Calculated properties

| Formula | Symmetry | System | Theory | Remark | Result |
|---|---|---|---|---|---|
| RuO2 | P42/mnm | neutral Ru vacancy, 24-atom cell | GGA-PBEsol | - | mean outward shift of the defect site's first shell of neighbours 0.191 Å; largest shift of a host atom 0.232 Å |
| Ir2PtCuAl8 | P422 | neutral Ir vacancy (next to 8 Al and 2 Pt), 24-atom cell | r²SCAN | - | mean outward shift of the defect site's first shell of neighbours -0.057 Å; largest shift of a host atom 0.132 Å |
| Pd5CuSe8 | I-4m2 | neutral Pd vacancy (6-fold site), 28-atom cell | r²SCAN | - | mean outward shift of the defect site's first shell of neighbours -0.081 Å; largest shift of a host atom 0.220 Å |
| Ge7S2Te5 | Cm | neutral S-on-Te antisite (site 1 of 5), 56-atom cell | r²SCAN | - | mean outward shift of the defect site's first shell of neighbours -0.098 Å; largest shift of a host atom 0.209 Å |
| tetragonal Ta2Mo | I4/mmm | Ta(Mo) (q = 0) center, 27-atom supercell | r²SCAN | - | mean outward shift of the defect site's first shell of neighbours 0.037 Å; largest shift of a host atom 0.037 Å |
| trigonal BaMgZn2Al2 | P-3m1 | V(Mg) (q = 0) center, 24-atom supercell | r²SCAN | - | mean outward shift of the defect site's first shell of neighbours -0.066 Å; largest shift of a host atom 0.222 Å |
| monoclinic Ga3BN2As2 | Cm | V(Ga) (q = 0) center (site 2 of 3), 32-atom supercell | r²SCAN | doubtful: the result may have an error that comes from the set-up or the analysis | mean outward shift of the defect site's first shell of neighbours 0.325 Å |
| monoclinic KCrC4H4O10 | C2/m | V(O) (q = 0) center (site 2 of 3), 40-atom supercell | HSE | - | mean outward shift of the defect site's first shell of neighbours -0.604 Å; largest shift of a host atom 1.040 Å |
| rhombohedral AgNCO | R-3 | V(O) (q = 0) center, 24-atom supercell | HSE | - | mean outward shift of the defect site's first shell of neighbours -0.191 Å; largest shift of a host atom 0.601 Å |
| tetragonal Sr2Rh3AgSb4 | P-4m2 | V(Rh) (q = 0) center (4-fold site), 30-atom supercell | r²SCAN | - | mean outward shift of the defect site's first shell of neighbours 0.184 Å; largest shift of a host atom 0.203 Å |
| monoclinic Ba2Ir3O8 | C2/m | V(Ba) (q = 0) center, 26-atom supercell | r²SCAN | - | mean outward shift of the defect site's first shell of neighbours 0.044 Å; largest shift of a host atom 0.245 Å |
| rhombohedral Ti2GeN | R-3m | V(N) (q = 0) center, 28-atom supercell | r²SCAN | - | mean outward shift of the defect site's first shell of neighbours 0.054 Å; largest shift of a host atom 0.061 Å |
| orthorhombic MnAu14Ge | Amm2 | V(Au) (q = 0) center (site 5 of 7), 32-atom supercell | GGA-PBEsol | - | mean outward shift of the defect site's first shell of neighbours -0.061 Å; largest shift of a host atom 0.140 Å |
| orthorhombic PtNi14Cu | Amm2 | V(Ni) (q = 0) center (site 5 of 7), 48-atom supercell | r²SCAN | - | mean outward shift of the defect site's first shell of neighbours -0.026 Å; largest shift of a host atom 0.049 Å |
| trigonal TaNb2WCo8 | P3m1 | V(Co) (q = 0) center (site 2 of 4), 36-atom supercell | r²SCAN | - | mean outward shift of the defect site's first shell of neighbours -0.084 Å; largest shift of a host atom 0.098 Å |
| orthorhombic Ti3NTe | Cmcm | Te(Ti) (q = 0) center (site 1 of 2), 30-atom supercell | r²SCAN | - | mean outward shift of the defect site's first shell of neighbours 0.179 Å; largest shift of a host atom 0.192 Å |
| rhombohedral BaVS2O8 | R-3 | v(O) (q = 0) center (3-fold site), 36-atom supercell | HSE | - | mean outward shift of the defect site's first shell of neighbours -0.320 Å; largest shift of a host atom 0.684 Å |
| monoclinic NbPtGe | P2_1/m | V(Nb) (q = 0) center (next to 5 Ge and 5 Pt), 36-atom supercell | r²SCAN | - | mean outward shift of the defect site's first shell of neighbours -0.061 Å; largest shift of a host atom 0.448 Å |
| orthorhombic MoPt2Ge3 | Pmc2_1 | V(Ge) (q = 0) center (next to 2 Ge, 2 Mo and 4 Pt), 24-atom supercell | r²SCAN | - | mean outward shift of the defect site's first shell of neighbours -0.022 Å; largest shift of a host atom 0.132 Å |
| ZrRh2Cu | Fm-3m | neutral Zr-on-Cu antisite, 32-atom cell | r²SCAN | - | mean outward shift of the defect site's first shell of neighbours -0.018 Å; largest shift of a host atom 0.119 Å |
| hexagonal Zr5Pb3Se | P6_3/mcm | Zr(Pb) (q = 0) center, 36-atom supercell | r²SCAN | - | mean outward shift of the defect site's first shell of neighbours -0.029 Å; largest shift of a host atom 0.147 Å |
| C15 ScCo2 | - | Sc(Co) (q = 0) center, 24-atom supercell | r²SCAN | - | mean outward shift of the defect site's first shell of neighbours 0.080 Å; largest shift of a host atom 0.102 Å |
| monoclinic In2Ga3AsSb4 | Cm | V(Ga) (q = 0) center (site 3 of 3), 30-atom supercell | r²SCAN | - | mean outward shift of the defect site's first shell of neighbours -0.259 Å; largest shift of a host atom 0.279 Å |
| trigonal HfPt2O6 | P-31m | V(Pt) (q = 0) center, 27-atom supercell | r²SCAN | - | mean outward shift of the defect site's first shell of neighbours 0.148 Å; largest shift of a host atom 0.157 Å |